Simulation summary

| Crystal | Symmetry | System | Functional | Remark | Result |
|---|---|---|---|---|---|
| clean β-Si3N4(0001) surface | - | band of the N-C stretch of CH2 bonded to C and N (mixed with the N-C stretch of CH3 bonded to N; skeletal bend at Si bonded to four N; the highest in wavenumber of 3 such; one mode per cell) at the reacting site after the step Hf(NEtMe)4 → Hf(NEtMe)3* + NEtMe*, simulation cell of 1.5 nm² | DFT (PBEsol) | such values missed their lab check in r2SCAN+rVV10; the product may have lower forms | harmonic wavenumber 1193 cm-1 |
| 4H-SiC | P63mc | Si on C's site next to interstitial H, 4H polytype, charge +1, Cs symmetry, local vibrational mode: the 2nd highest of 3 | RPBE at r2SCAN's lattice | - | harmonic wavenumber 1089 cm-1 |
| adsorbate-free Si(001)-(2x1) | - | gain peak (mostly the antisymmetric C-H stretch of CH3 bonded to Si) in the infrared difference spectrum (after less before, reacting groups only, field normal to the surface, 20 cm-1 line width) of the step SiH3CH3(g) → SiH2CH3* + H* (at neighbouring atoms of two dimers in one row (bare Si and bare Ge)), simulation cell of 2.4 nm² | r2SCAN+rVV10 | the product may have lower forms | harmonic wavenumber 3103 cm-1 |
| gaseous P(SH) | - | name: (sulfanyl)phosphorus | ωB97X-D3(BJ) | a ground state's spin is unsure | harmonic wavenumber (mode 1 of 3 in ascending order) 546 cm-1; harmonic wavenumber (mode 2 of 3 in ascending order) 745 cm-1; harmonic wavenumber (mode 3 of 3 in ascending order) 2717 cm-1 |
| α-quartz SiO2 | - | C_Si–P_Si, charge +1, C1 symmetry, local vibrational mode: the highest of 4 | RPBE at r2SCAN's lattice | its lab check passed, but had no case like this | harmonic wavenumber 1476 cm-1 |
| otherwise H-covered Ge(001)-2×1, with its top layer of Si | - | band of the Si-Cl stretch of Cl bonded to Si (one mode per cell) at the reacting site before the step Cl* + H* → HCl(g) (with both atoms from the first of two neighbouring top atoms that aren't dimerised (SiH-Cl and SiH-H); each site atom also has an outer H), simulation cell of 2.6 nm² | r2SCAN+rVV10 | - | harmonic wavenumber 528 cm-1; harmonic wavenumber with D in place of H 518 cm-1 |
| monoclinic HfO2 | P21/c | Si on Hf's site next to Zr on Hf's site, charge 0, C1 symmetry, local vibrational mode: the highest of 2, mainly a stretch of O-Si | r2SCAN meta-GGA | its lab check passed, but had no case like this; the structure may be metastable in r2SCAN | harmonic wavenumber 943 cm-1; harmonic wavenumber (³⁰Si in place of ²⁸Si at the defect's Si) 937 cm-1; harmonic wavenumber (¹⁸O in place of ¹⁶O at an O 1.64 Å from the defect's Si) 904 cm-1 |
| hydroxylated α-Al2O3(0001) (15.3 bridging OH/nm²) | - | band of the bend of OH bonded to two Al (the 2nd highest in wavenumber of 3 such; 2 modes per cell) at the reacting site before the step O-H* + SiMe2(NMe2)2 → O-SiMe2(NMe2)* + HNMe2, simulation cell of 1.4 nm² | DFT (PBEsol) | such values missed their lab check in r2SCAN+rVV10; less sure, as it couples to atoms that were held | harmonic wavenumber (intensity-weighted mean) 779 cm-1 |